Simulation summary

| Compound | Case | Method | Shortest Cu-Al distance (adsorbate Cu, surface Al) [Å] | Shortest Cu(adsorbate)–Cu(surface) bond length [Å] | Shortest O-Al distance (adsorbate O, surface Al) [Å] | Shortest C-Al distance (adsorbate C, surface Al) [Å] | Longest Cu-C bond length in the adsorbate [Å] | Longest O-C bond length in the adsorbate [Å] |
|---|---|---|---|---|---|---|---|---|
| Cu(hfac) adsorbed on Al-terminated θ-CuAl2(001) | hfac: hexafluoroacetylacetonate | rev-vdW-DF2 | 2.30 | 2.79 | 1.84 | 2.09 | 2.33 | 1.50 |